Computed values

| crystal | space group | system | method | remark | result |
|---|---|---|---|---|---|
| antipolar Pbca-Hf0.5Zr0.5O2 with 12.5% of the host cations replaced by titanium | - | Hf14Zr14Ti4O64 SQS supercell, one configuration, matched to the polar phase's (001) plane at -2% biaxial strain, own lowest-energy orientation | r²SCAN+rVV10 | - | CN_eff(O) 3.4; average bond length of O 2.119 Å |
| gaseous Fe(CO)3(thf)⁺ | - | quartet, cation of: tricarbonyl(tetrahydrofuran)iron | r²SCAN-D4//ωB97X-D3(BJ) | a ground state's spin is unsure | relative electronic energy of the doublet state (quartet = 0) -0.18 eV |
| Ru(dmbd) adsorbed on Ru/Si-terminated CsCl-type RuSi(110) precovered with 14.4 Si per nm² | - | 0.97 nm² cell, dmbd: 2,3-dimethylbutadiene | RPBE//rev-vdW-DF2 | the same calculation in rev-vdW-DF2 missed its lab check on clean surfaces | reaction energy of formation from solid ruthenium, gaseous CH4 and gaseous H2 5.43 eV; adsorption energy relative to that on the clean surface (positive = destabilized) -1.29 eV |
| gas-phase dissociative ionization e⁻ + CoCp(CO)(OH2) → CoCp(OH2)⁺ + CO + 2 e⁻ | - | - | PBE0-D3(BJ)//ωB97X-D3(BJ) | not checked against measurements; a ground state's spin is unsure | thermochemical threshold Eth(0 K) 7.34 eV |
| Sn_6 cluster on Ru(0001) fully covered with H occupying the fcc hollow sites | - | not reacted with the substrate | DFT (PBEsol) | the same calculation in r2SCAN+rVV10 missed its lab check; a larger cell may hold a lower, longer shape; rests on an intact structure that is metastable against reacting with the surface | relative energy of the upright or heaped isomer with respect to the flat-lying isomer 0.77 eV |
| Pd2Si | P-62m, no. 189 | zinc on the palladium site, lowest-energy inequivalent site | optB86b-vdW on r²SCAN geometries | not checked against measurements | dissolution energy of Zn with elemental bulk Zn and Pd as reference states 0.77 eV |
| BN | F-43m, no. 216 | N knock-on, E_recoil = 56.3 eV, single run, T = 0 K, N = 184 atoms, CN = 4 (B), PKA direction [0.32 -0.48 1], 26° off the PKA→B bond vector, impact parameter b = 0.6 Å to N 4.4 Å ahead | r²SCAN molecular dynamics | - | kinetic energy of the primary knock-on atom at 2.43 fs 43.99 eV; kinetic energy of the primary knock-on atom at 3.7 fs 29.94 eV; kinetic energy of the primary knock-on atom at 5.16 fs 24.47 eV; kinetic energy of the primary knock-on atom at 8.13 fs 21.11 eV; kinetic energy of the primary knock-on atom at 11.37 fs 13.53 eV; kinetic energy of the primary knock-on atom at 17.13 fs 4.37 eV |
| Zn transport along the Σ9 (221) symmetric [1-10]-tilt grain boundary in face-centered cubic Rh | - | - | DFT (PBEsol) | the same calculation in r2SCAN missed its lab check | energy of the segregated solute minus that at its most stable site in bulk Rh -0.12 eV |
| a 5-atom Re cluster on β-Si3N4(10-10) with 4.5 NH2 and 4.5 NH per nm² | - | lowest form found, unreacted with the surface | r²SCAN+rVV10 | this method missed its lab check; may include a change of the surface itself; rests on an intact structure that is metastable against reacting with the surface | Eb = [n E_adatom/slab − E_cluster/slab − (n − 1) E_slab]/n 3.66 eV; dissociation energy for loss of one atom as an isolated adatom 4.68 eV; E_form per atom (vs. bulk metal) 3.54 eV; E_bind per atom, free-atom reference (positive = stable) 4.42 eV; splitting energy into 3-atom + 2-atom adsorbed clusters 6.09 eV |
| wurtzite AlN | P63mc, no. 186 | gold on the aluminum site, charge 0, spin 1, about C1 symmetry, nucleus: Al with 4 N at 1.87 to 1.90 Å, 3.14 Å from the atom with the most spin | DD-PBE0 on HSE06 geometries | the isotropic part lacks core polarization | ²⁷Al isotropic hyperfine coupling constant -6.15 MHz; axial part b of the aluminum-27 hyperfine interaction (A∥ = A_iso + 2b) 0.31 MHz |
| hexagonal La2O3 | - | carbon on the lanthanum site, total spin moment of 1 μB in the 0 charge state and 0 μB in the -1 charge state, with a metastable structure in the 0 charge state | HISS | it has rearranged away from the named sites; one charge is never the lowest (negative U); such values missed their lab check | Eem^vert (e⁻ capture, initial q = 0) 0.65 eV; vertical optical ionization energy, electron to the conduction band, initial charge state -1 4.81 eV |
| [Pb(C3H4N2)2(H2O)2]²⁺(aq) | - | distorted seesaw, singlet, ligand bound by 2 ring N, protonated at ring N ×2; ligand, in any protonation state: imidazole | ωB97M-V/SMD//B3LYP-D4 with no outer waters | - | HOMO energy level (E_HOMO) -9.312 eV; LUMO energy level (E_LUMO, potentially a diffuse state) 0.662 eV; ΔG_solv (implicit solvent) -784.3 kJ/mol; dipole moment μ about the centre of mass 5.96 D |
| OH-terminated α-Al2O3(0001) with 15.3 bridging OH nm⁻² | - | band of the Al-O stretch of OH bonded to two Al (one mode per cell) at the reacting site after the step O-HfCl3* + H2O → O-HfCl2(OH)* + HCl (earlier: HfCl4 binds at O-H and loses Cl as HCl), 1.4 nm² supercell | r²SCAN+rVV10 | the product may have lower forms | mean internuclear distance r of the bonds taking part in the stretch 1.799 Å; longitudinal Cartesian force constant between the bonded atoms 11.9 eV/Å² |
| AlI3* → AlI2* + I* on a NiAl(110) slab (Al/Ni-terminated) with a preadsorbed EtCp coverage of 3.0 nm⁻² | - | 1.64 nm² surface supercell | harmonic transition-state theory on RPBE//rev-vdW-DF2 | an adsorbed state may be short-lived; it may split as it lands; the saddle has no imaginary mode on a rigid slab; may be too fast, as any rise to the separated fragments isn't counted | log₁₀ of the forward rate constant kf (s⁻¹) at 200 °C -8.9; log₁₀ of the forward rate constant kf (s⁻¹) at 300 °C -5.2; log₁₀ of the forward rate constant kf (s⁻¹) at 400 °C -2.6 |
| gaseous MnH(CO)4 | - | name: tetracarbonylhydridomanganese | binary-encounter-Bethe (BEB) theory on G0W0 levels//ωB97X-D3(BJ) | not checked against measurements | total electron-impact ionization cross section at 10 eV 0.259 Å²; total electron-impact ionization cross section at 12 eV 0.825 Å²; total electron-impact ionization cross section at 15 eV 1.69 Å²; total electron-impact ionization cross section at 20 eV 4.39 Å²; total electron-impact ionization cross section at 30 eV 9.41 Å²; total electron-impact ionization cross section at 50 eV 14.2 Å² |
| amorphous In-Ga-Zn oxide (In:Ga:Zn = 3:1:1) | - | O atom (bonded to 2 In and 2 Ga; 2.80 Å from the defect) at an O vacancy (charge +2; the missing O was bonded to 1 In and 2 Ga; nearest metals Ga at 2.1 Å, Ga at 2.2 Å, In at 2.8 Å, In at 3.4 Å and In at 3.5 Å) | HSE06 on r²SCAN geometries | such values missed their lab check; a learned potential made the glass | ¹⁷O quadrupolar coupling constant C_Q 2.53 MHz |
| sublimation 1/2 Al2(C9H14N2)2(Me)2(s) → AlC10H17N2(g) (C9H14N2 has SMILES CC(C)(C)[N-]Cc1ccc[n-]1) | - | molecular solid, P21/c, 4 f.u. per primitive cell | PBE0-D4//rev-vdW-DF2 | the same calculation in rev-vdW-DF2 missed its lab check on differences between like compounds | ΔE_sub (static, no vibrations) 194.8 kJ/mol; approximate solid-to-gas enthalpy change at 298 K (static energy change − 2RT) 189.8 kJ/mol |
| ZrO2 | P42/nmc | Nb on Zr's site, in the growth that favours it most, with chemical potentials relative to the elements of -0.85 eV for Nb and -3.63 eV for Zr | r²SCAN with HSE06 band edges | not checked against measurements | energy of formation for net charge -2 with the electron chemical potential at the VBM 10.90 eV |
| reaction Ir(MeCp)(cod)* → Ir(cyclo[C(CH2)CHCHCHCH])(cod)* + H* on Ir(211) precovered with 7.7 O per nm² | - | 1.82 nm² cell, cod: 1,5-cyclooctadiene | rev-vdW-DF2 | this method missed its lab check on clean surfaces' barriers; an adsorbed state may be short-lived | forward activation barrier from the adsorbed reactant 1.04 eV |
| a shorted capacitor of polar (Pca21) Hf0.5Zr0.5O2 (001) between N-ended TiN(111) electrodes | - | 10 cation planes thick, ordered alloy, rock-salt TiN strained to fit the film, abrupt single-domain model, polarization counted from cubic fluorite, at the interface that the polarization points away from | r²SCAN+rVV10 | not checked against measurements; an electrode reconstructed | areal number density of film O to electrode Ti contacts 8.8 per nm²; shortest O(film)–Ti(electrode) distance 1.94 Å; ⟨d⟩ of O(film)–Ti(electrode) contacts 2.06 Å; areal number density of film Hf to electrode Ti contacts 5.0 per nm²; shortest Hf(film)–Ti(electrode) distance 3.09 Å; ⟨d⟩ of Hf(film)–Ti(electrode) contacts 3.50 Å |
| (101)-oriented alpha-cristobalite SiO2 with a silanol number of 4.9 OH/nm2 (all single silanols) | - | reaction O-H* + SiI4 → O-SiI3* + HI (first ligand exchange), 1.63 nm² surface cell | transition-state theory on r²SCAN+rVV10 | this method missed its lab check on barriers | lg(k/s⁻¹) for passage over the barrier from the adsorbed state at 300 °C 2.4; lg(k/s⁻¹) for passage over the barrier from the adsorbed state at 400 °C 3.8 |
| the product complex of the gas-phase abstraction WH2Cp2 + O → WHCp2 + OH | - | triplet | PW6B95-D3(BJ)//ωB97X-D3(BJ) | not checked against measurements; strong spin-orbit coupling is left out | enthalpy minus the summed enthalpies of the isolated reactants, all at 298 K -334.5 kJ/mol |
| free-standing (001) slab of monoclinic (P21/c) HfO2 with 6 cation layers | - | (2×1) surface supercell, unpassivated, 2 Al_Hf + 1 V_O per 53 Å², dopants in the central layers | r²SCAN+rVV10 | not checked against measurements | average bond-vector change from doping in the 1-from-surface cation layer, both-face mean 0.06 Å; average bond-vector change from doping in the 2-from-surface cation layer, both-face mean 0.10 Å; average bond-vector change from doping in the 3-from-surface cation layer, both-face mean 0.41 Å |
| amorphous oxide with a metal composition of In:Ga:Zn = 2:1:3 | - | O atom (bonded to 1 In and 3 Zn at 1.94 to 2.16 Å), no defects, quench #3 | r2SCAN meta-GGA | such values missed their lab check; a learned potential made the glass; the sign means little, as η is near 1 | ¹⁷O quadrupolar coupling constant C_Q -1.83 MHz; electric field gradient asymmetry parameter 0.98 |